{"compound": "As3In4Te", "space_group": "I-42m, No. 121", "method": "Meep, on r²SCAN", "wire-grid extinction ratio at 193 nm [dB]": 14.5, "wire-grid transmittance at 193 nm [%]": 29}
{"compound": "Se4SnTl4", "space_group": "P21/c, No. 14", "method": "r²SCAN+rVV10", "density [g/cm³]": 7.54, "energy above competing phases [meV/atom]": -24, "cohesive energy [eV/atom]": 3.12, "measured": "density 7.56 g/cm³ (monoclinic, calculated from X-ray cell, X-ray density)"}
{"compound": "InP", "method": "r²SCAN+rVV10", "largest acousto-optic figure of merit for longitudinal sound [10⁻¹⁵ s³/kg]": 49.28, "largest Brillouin figure n⁷p²/ρv [10⁻⁹ m² s/kg]": 794.6, "change of the mean refractive index with pressure [10⁻³ per GPa]": -21.12, "largest stress-optic coefficient [per TPa]": 23.5}
{"compound": "BaNi2O6Sr", "space_group": "P-6m2, No. 187", "method": "DFT-r2SCAN", "net moment [μB per atom]": 0.00}
{"compound": "RuZn", "space_group": "P4/nmm, No. 129", "method": "G0W0 from r²SCAN", "lifetime of electrons at 2 eV by G0W0 [fs]": 5.0, "inelastic mean free path of electrons at 2 eV by G0W0 [nm]": 4.3, "inelastic mean free path of electrons at 5 eV by G0W0 [nm]": 2.0, "lifetime of holes at 2 eV by G0W0 [fs]": 8.0, "inelastic mean free path of holes at 2 eV by G0W0 [nm]": 2.9}
{"compound": "Ca3CoNb2O9", "space_group": "P21/c, No. 14", "method": "DFT-r2SCAN", "net moment [μB per atom]": 0.00}
{"compound": "PtS", "space_group": "P42/mmc, No. 131", "system": "temperature: 300, mass of: S, mass: 195.0", "method": "Boltzmann equation in r²SCAN, with S's mass set to 195", "share of the lattice thermal conductivity that is tunnelling between modes at 300 K by the Boltzmann equation in r2SCAN, with one element's mass changed [%]": 0.16, "share of the heat-carrying phonons' scattering that is by four-phonon collisions at 300 K by the Boltzmann equation in r2SCAN, with one element's mass changed [%]": 5.2, "free path beyond which half of the heat is carried at 300 K by the Boltzmann equation in r2SCAN, with one element's mass changed [nm]": 112.0, "lattice thermal conductivity along a at 300 K by the Boltzmann equation in r2SCAN, with one element's mass changed [W/(m K)]": 33.67, "lattice thermal conductivity along b at 300 K by the Boltzmann equation in r2SCAN, with one element's mass changed [W/(m K)]": 33.67, "lattice thermal conductivity along c at 300 K by the Boltzmann equation in r2SCAN, with one element's mass changed [W/(m K)]": 29.23}
{"compound": "Ag2CdSe3SiTe", "space_group": "Cm, No. 8", "method": "DFT-r2SCAN", "electronic permittivity by r2SCAN": 7.73}
{"compound": "rock-salt CV", "space_group": "Fm-3m, No. 225", "method": "linear response in LDA", "largest Stoner factor": 0.62}
{"compound": "Si4Y2Zr3", "space_group": "P41212, No. 92", "method": "DFT-r2SCAN", "bulk modulus [GPa]": 116}
{"compound": "AgNaO", "space_group": "I4/mmm, No. 139", "method": "DFT-HSE06", "net moment [μB per atom]": 0.00}
{"compound": "(100)-oriented O6RaSrZr2 surface", "space_group": "P4/mmm, No. 123", "method": "DFT-r2SCAN", "surface energy [J/m²]": 1.14}
{"compound": "InO9V3", "space_group": "C2/c, No. 15", "method": "r²SCAN+U", "density [g/cm³]": 3.14, "energy above competing phases [meV/atom]": 3}
{"compound": "Sc3GaO6", "space_group": "Cmc21", "method": "DFT-r2SCAN", "shear modulus [GPa]": 74, "Young's modulus [GPa]": 194}
{"compound": "(011)-oriented Br2I2Ta surface", "space_group": "Immm, No. 71", "method": "r²SCAN+rVV10", "surface energy [J/m²]": 0.13}
{"compound": "BiInS2", "space_group": "Pmc21, No. 26", "method": "r²SCAN+rVV10", "energy of formation [eV per atom]": -0.43}
{"compound": "SbSiSe", "space_group": "Pnna", "method": "HSE06+D3", "volume [Å³ per atom]": 26.6}
{"compound": "AlN2Zr3", "space_group": "P63/mmc, No. 194", "method": "DFT-r2SCAN", "spread of the superconducting gap over the Fermi surface in r2SCAN [%]": 33, "coherence length without defects in r2SCAN [nm]": 217, "London penetration depth without defects in r2SCAN [nm]": 88, "product of λ and the phonons' mean square energy in r2SCAN [meV²]": 604, "logarithmic mean energy of the phonons that couple in r2SCAN [meV]": 27.8, "depairing current density without defects [MA/cm²]": 6}
{"compound": "CdCu4S8Sn2Zn", "space_group": "P-42m, No. 111", "method": "derived from AMSET without the carriers' screening of phonons (r²SCAN's bands fitted to HSE06's, with spin-orbit coupling), and from the phonons' Boltzmann equation (r²SCAN)", "peak figure of merit with holes at 600 K for the lattice scaled from 300 K": 0.429}
{"compound": "(100)-oriented Ba2Li3N4Nb surface", "space_group": "C2/c, No. 15", "method": "DFT-r2SCAN", "surface energy [J/m²]": 0.85}
{"compound": "ScTiN2", "space_group": "C2/m", "method": "DFT-r2SCAN", "net moment [μB per atom]": 0.00}
{"compound": "Fe3MnO5", "space_group": "Cmcm, No. 63", "method": "harmonic phonons (r²SCAN+U, with PBEsol+U's Born charges)", "lowest optical phonon at Γ (negative if imaginary) by r2SCAN+U [cm⁻¹]": 47, "highest phonon at Γ without the LO shift by r2SCAN+U [cm⁻¹]": 634, "lowest phonon among the waves that double the cell (negative if imaginary) by r2SCAN+U [cm⁻¹]": 31, "most imaginary phonon (negative, or 0 if there is none) by r2SCAN+U [cm⁻¹]": 0, "top of the phonon spectrum by r2SCAN+U [cm⁻¹]": 635, "mean phonon frequency by r2SCAN+U [cm⁻¹]": 320}
{"compound": "BaSrLuBiO6", "space_group": "Pc", "system": "(110) surface", "method": "DFT-r2SCAN", "surface energy [J/m²]": 1.21}
{"compound": "LaCdGa", "space_group": "C2/m", "method": "phonons alone in r²SCAN, at 300 K", "mean free path of electrons at 300 K in r2SCAN, with any correction for spin-orbit coupling [nm]": 4.8, "phonon-limited resistivity at 300 K in r2SCAN, with any correction for spin-orbit coupling [μΩ cm]": 83.25}